Ga4Mo2Ti5Hf (space group C2/m), +0.8% (001) biaxial strain | DFT-r2SCAN | maximum distance from Hf to its first-shell neighbors 3.441 Å | out-of-plane strain normal to (001) -0.547 %
TiW2VSi8 (space group P4/mmm) | DFT-r2SCAN | room-temperature resistivity 20.0 uOhm cm
Ta3NbCo4Ge4 (space group P-43m) | DFT (LDA) | bulk modulus 217 GPa
Al2PAs (space group P3m1) | DFT-HSE06 (remark: without LO-TO splitting) | top zone-centre optical mode 470 cm⁻¹
Mg2CdIr9 (space group Imm2) | mBEEF | computed energy gap 0.00 eV
In2Cd2Ag2TeSe5 (space group P1), fixed Ag2Zn2In2TeSe5 cell | DFT-PBEsol (remark: without LO-TO splitting) | top zone-centre optical mode 237 cm⁻¹
Ga5P4Sb (space group Imm2) | BLYP | computed energy gap 0.00 eV
Ba4SSe3 (space group R-3m) | DFT-PBEsol | average volume per atom 34.2 A^3/atom